| Compound | Space group | System | Theory | Result |
|---|---|---|---|---|
| orthorhombic MoWSe₃Te | Pmn2₁, #31 | isolated sheet, 1 layer thick | PET-OMAD-S+D3(BJ) (machine-learned potential) | cleavage energy 0.91 J/m² |
| rhombohedral GeSi₂N₄ | R3m, #160 | neutral point defect Va_{N} (site 1 of 4), simulation box of 28 atoms | LDA | mean outward shift of the defect site's first shell of neighbours -0.025 Å; largest shift of a host atom 0.189 Å |